Calculated properties

La₈Ru₂Ir₃ (C2/m, No. 12) / r²SCAN / ρλ along the worst axis: 45.2 ×10⁻¹⁶ Ω m²